First-principles data

A Cl atom (bonded to Hf; one of 2 alike) of intact adsorbed HfCl4 on clean Si0.5Ge0.5(100)-p(2×2) with buckled dimers (surface coverage 0.82 nm⁻²) was studied in HSE06 ΔSCF on r2SCAN+rVV10 geometries (remark: not checked against measurements; one random arrangement of the alloy; less sure, as electrons probably drifted into a level that the hole pulls down), where its chemical shift ΔE_b of the chlorine 2p3/2 binding energy relative to chlorine bonded to hafnium in HfCl4 vapour equals -2.44 eV.
Within PBEsol ΔSCF on r2SCAN+rVV10 geometries, a Cl atom (in Cl3Zr; bonded to Zr; one of 3 alike) of reacted ZrCl4 (split into Cl3FZr (with F from the slab, on F) and Cl (on Si)) on F-capped Si(111) with F bonded 1:1 to the top-layer Si atoms (surface coverage 0.87 nm⁻²) (remark: not checked against measurements; an idealized termination; other products may be lower) is found to have a chemical shift ΔE_b of the chlorine 2p3/2 binding energy relative to chlorine bonded to zirconium in ZrCl4 vapour of -0.99 eV.
A Cl atom (in BCl2; bonded to B; one of 2 alike) of reacted BCl3 (split into BCl2 (on N) and Cl (on Si)) on beta-Si3N4 (10-10) (clean surface) (surface coverage 0.76 nm⁻²) was studied in PBEsol ΔSCF on r2SCAN+rVV10 geometries (remark: not checked against measurements; other products may be lower), where its chemical shift ΔE_b of the chlorine 2p3/2 binding energy relative to chlorine bonded to boron in BCl3 vapour equals -1.52 eV.
A Cl atom (bonded to W, and to Ir of the surface; Cl-W 2.55 Å, Cl-surface Ir 2.40 Å; one of 2 alike) of intact adsorbed WCl5 on bare Ir(111) (coverage 0.98 per nm²) was studied in RPBE ΔSCF on r2SCAN+rVV10 geometries (remark: not checked against measurements), where its Cl 2p3/2 BE shift (after adding the work function of the surface without adsorbates, reference: Cl attached to H in HCl vapor) equals -3.79 eV.
A Cl atom (bonded to Hf of the surface) of reacted HCl (split into Cl (on Hf) and H (on O)) on bare amorphous HfO2 (coverage 0.84 per nm²) was studied in HSE06 ΔSCF on r2SCAN+rVV10 geometries (remark: not checked against measurements; one small patch, and a learned potential made the glass; other products may be lower), where its chemical shift ΔE_b of the chlorine 2p3/2 binding energy relative to chlorine bonded to hydrogen in HCl vapour equals -3.78 eV.
A Cl atom (in Cl3Ti; bonded to Ti, and to Ti of the surface; one of 3 alike) of the adsorbed product of the step TiCl4 → TiCl3* + Cl* on pristine TiN(100) (surface coverage 0.86 nm⁻²) was studied in r2SCAN ΔSCF on r2SCAN+rVV10 geometries (remark: not checked against measurements; not fully relaxed in its magnetic state; the product may have lower forms), where its Cl 2p3/2 BE shift (after adding the work function of the surface without adsorbates, reference: Cl attached to Ti in TiCl4 vapor) equals -4.09 eV, its Cl 2p3/2 BE shift, initial-state part (adsorbate-free surface WF added, reference: Cl bonded to Ti in gas-phase TiCl4) equals -1.70 eV and its electronic relaxation part of the work-function-corrected chlorine 2p3/2 XPS shift vs. Cl attached to Ti in TiCl4 vapour (Φ of the adsorbate-free surface added) equals -2.39 eV.
A Cl atom (bonded to Zr, and to 3 W of the surface) of intact adsorbed ZrCl4 on clean W(110) (surface coverage 0.88 nm⁻²) was studied in RPBE ΔSCF on r2SCAN+rVV10 geometries (remark: not checked against measurements; partly dissociated, with a bond stretched by over 18%), where its Cl 2p3/2 BE shift (after adding the work function of the surface without adsorbates, reference: Cl attached to Zr in ZrCl4 vapor) equals -1.53 eV.
A Cl atom (in ClOP; bonded to P) of the adsorbed product of the step O-H* + O-POCl2* → (O)2POCl* + HCl (earlier: POCl3 binds at O-H and loses Cl as HCl) on OH-terminated amorphous SiO2 (4.1 OH nm⁻²) (surface coverage 0.69 nm⁻²) was studied in HSE06 ΔSCF on r2SCAN+rVV10 geometries (remark: not checked against measurements; one small patch, and a learned potential made the glass; the surface is metastable, as it has a lower form; the product may have lower forms), where its chemical shift ΔE_b of the chlorine 2p3/2 binding energy relative to chlorine bonded to phosphorus in POCl3 vapour equals -0.58 eV.
Within HSE06 ΔSCF on r2SCAN+rVV10 geometries, a Cl atom (in Cl3Ti; bonded to Ti; one of 3 alike) of the adsorbed product of the step TiCl4 → TiCl3* + Cl* on pristine GaAs(110) (surface coverage 0.74 nm⁻²) (remark: not checked against measurements; the product may have lower forms; less sure, as electrons probably drifted into a level that the hole pulls down) is found to have a chemical shift ΔE_b of the chlorine 2p3/2 binding energy relative to chlorine bonded to titanium in TiCl4 vapour of -1.61 eV.
Within HSE06 ΔSCF on r2SCAN+rVV10 geometries, a Cl atom (in Cl3Ti; bonded to Ti) of the adsorbed product of the step TiCl4 → TiCl3* + Cl* on beta-Ga2O3 (010) (clean surface) (surface coverage 0.73 nm⁻²) (remark: not checked against measurements; the surface is metastable, as it has a lower form; the product may have lower forms) is found to have a chemical shift ΔE_b of the chlorine 2p3/2 binding energy relative to chlorine bonded to titanium in TiCl4 vapour of -0.96 eV.
A Cl atom (bonded to Si; 3.8 Å above the adsorbate-free surface's top heavy atom) of intact adsorbed SiCl4 on clean m-ZrO2(-111) (surface coverage 0.75 nm⁻²) was studied in PBEsol ΔSCF on r2SCAN+rVV10 geometries (remark: not checked against measurements; at best metastable, as a reacted form is lower), where its chemical shift ΔE_b of the chlorine 2p3/2 binding energy relative to chlorine bonded to silicon in SiCl4 vapour equals -3.02 eV.
A Cl atom (bonded to Mo; accepting 2 H bonds from N; one of 2 alike) of intact adsorbed MoO2Cl2 on AlN(10-10), with one F on each top Al and one H on each top N (surface coverage 1.08 nm⁻²) was studied in PBEsol ΔSCF on r2SCAN+rVV10 geometries (remark: not checked against measurements), where its chemical shift ΔE_b of the chlorine 2p3/2 binding energy relative to chlorine bonded to molybdenum in MoO2Cl2 vapour equals -1.80 eV.